Calculated properties

We ran r2SCAN+U on monoclinic Y₁₁GaW₁₂O₄₈ in Cm, monoclinic and found that its density is 7.36 g/cm³ and its energy above competing phases is 71 meV/atom.